gaseous GeCl2(OH)2 was studied in PBE0-D3(BJ), where its dipole moment equals 0.70 D, its HOMO energy equals -9.41 eV, its calculated HOMO-LUMO gap equals 7.90 eV, its zero-point energy equals 80.0 kJ/mol, its standard entropy at 298 K equals 370 J/(mol K) and its harmonic wavenumber of the strongest infrared band equals 3897 cm-1.